{"compound": "Ag3 Pt2 Sc3", "space_group": "P31m, #157", "method": "DFT (r2SCAN)", "DOS within ~0.4 eV of EF [states/eV per atom]": 0.566}
{"compound": "Ge1 S1 Se2 Sn1", "space_group": "P21, #4", "method": "hybrid DFT (HSE06)", "remark": "doubtful: it includes the strain energy of another functional's geometry", "mixing energy relative to SnGeSe3 and SnGeS3 in the P21/c structure [meV/atom]": 3.070}